First-principles data

crystal & symmetry & system & method & remark & result & experiment \\
\hline
orthorhombic indium vanadate & - & - & HSE06 & - & calculated least direct gap 4.70 eV & - \\
GaLaTe$_{2}$ & P2$_{1}$/m & - & AMSET (on r2SCAN's bands) & - & mobility of electrons in the photodiode 58.0 cm²/(V s); mobility of holes in the photodiode 94.1 cm²/(V s) & - \\
δ-ULu$_{6}$O$_{12}$ & - & - & HSE06 & - & calculated least direct gap 3.65 eV & - \\
TiThO$_{4}$ & I4$_{1}$/amd & - & r2SCAN & - & magnetic moment 0.00 μB per atom & - \\
Nb3Mo3AlSn & R3 & (2-1-13) surface & r2SCAN+rVV10 & - & surface energy 2.77 J/m² & - \\
ZnLiKS$_{2}$ & I$\bar{4}$m2 & - & r2SCAN+rVV10 & - & volume 20.1 Å³ per atom & - \\
AlFe$_{5}$Mn$_{2}$ & R$\bar{3}$m & (02$\bar{2}$1) slab & r2SCAN & perhaps lowered by a distortion & surface energy 2.16 J/m² & - \\
lanthanum fluorocarbonate & P$\bar{6}$2m & - & r2SCAN+rVV10 & - & formation energy -2.98 eV per atom & - \\
GaV$_{4}$C$_{3}$ & P6$_{3}$/mmc & - & r2SCAN & - & magnetic moment 0.00 μB per atom & - \\
strontium lanthanum gallate & P2$_{1}$2$_{1}$2$_{1}$ & - & r2SCAN with the gap of HSE06, with independent particles & - & film's extinction coefficient k at 193 nm 0.18; film's refractive index n at 193 nm 2.57 & - \\
half-Heusler SnCuMg & - & - & r2SCAN, for the best-conducting or the mean polarisation & - & energy of the lowest plasmon for the best-conducting or the mean polarisation 2.03 eV & - \\
Nb$_{2}$Cu$_{3}$O$_{8}$ & P$\bar{1}$ & - & r2SCAN & - & lead of the lowest order, collinear or not, over parallel spins 12 meV per magnetic atom & - \\
Ir2AuBe3 & P4/mmm & - & r2SCAN & - & resistivity at 300 K of a square wire 8 nm wide in r2SCAN 11.5 μΩ cm & - \\
Ba$_{5}$Te$_{3}$I$_{3}$ & C2/m & - & r2SCAN & - & formation energy -1.96 eV per atom & - \\
InSbTe$_{3}$ & R3m & - & r2SCAN+rVV10 & - & free path beyond which half of the heat is carried at 300 K by the Boltzmann equation in r2SCAN 10.0 nm; mean lattice thermal conductivity with one isotope of each element at 300 K by the Boltzmann equation in r2SCAN 0.75 W/(m K); share of the heat-carrying phonons' scattering that is by four-phonon collisions at 300 K by the Boltzmann equation in r2SCAN 12.0 %; lattice thermal conductivity in r2SCAN with dispersion forces at 300 K in the best direction 1.0 W/(m K) & - \\
TaInS$_{2}$ & P$\bar{6}$m2 & (0001) slab & r2SCAN & - & surface energy 0.29 J/m² & - \\
Ru$_{2}$Ba$_{3}$O$_{9}$ & C2/c & gap: HSE06, wavelength: 589, thickness: 30 & r2SCAN+U with independent particles and HSE06's gap & - & spread of the onset of absorption between polarisations 0.04 eV; absorption coefficient at 589 nm 19.00 per μm; limiting solar efficiency of a film 30 nm thick 10.4 %; electronic permittivity by independent particles 6.01 & - \\
SnTiO$_{4}$ & Cmmm & - & HSE06 & - & calculated least direct gap 3.43 eV; calculated band gap with spin-orbit coupling 3.43 eV & - \\
LiNbO3-type magnesium titanate & - & - & Boltzmann equation in r2SCAN & - & share of the lattice thermal conductivity that is tunnelling between modes at 300 K by the Boltzmann equation in r2SCAN 4.15 %; ratio of the best direction's lattice thermal conductivity to the worst's at 300 K by the Boltzmann equation in r2SCAN 1.03; lattice thermal conductivity in its worst direction at 300 K by the Boltzmann equation in r2SCAN 12.27 W/(m K); mean width of the phonons, as a share of their frequency, at 300 K by the Boltzmann equation in r2SCAN 1.30 %; mean lattice thermal conductivity in r2SCAN at 300 K 12.5 W/(m K) & MgTiO3 (R-3): thermal conductivity 7.53 W/(m K) (commercial dielectric ceramic grade) \\
NbCuO$_{3}$ & C2/m & - & HSE06, with a core hole and no reference & - & mean O 1s binding energy with a core hole in HSE06 528.49 eV & - \\
Mo$_{3}$Ti$_{3}$B$_{4}$ & Amm2 & (120) slab & r2SCAN & - & work function 4.47 eV & - \\
GaY$_{5}$Te$_{5}$ & C2/m & - & r2SCAN & - & free path beyond which half of the heat is carried at 300 K by the Boltzmann equation in r2SCAN 22.6 nm; share of the heat-carrying phonons' scattering that is by four-phonon collisions at 300 K by the Boltzmann equation in r2SCAN 11.3 % & - \\
IrGdGe$_{2}$ & Immm & - & Meep, on r2SCAN & - & contrast of the mask's dense lines 94.3 %; mask's difference in best focus between two pitches 6.2 nm & - \\
ZnGeAsP & I2$_{1}$2$_{1}$2$_{1}$ & - & HSE06 & - & calculated least direct gap 1.63 eV; density 4.73 g/cm³; energy above competing phases 7 meV/atom & - \\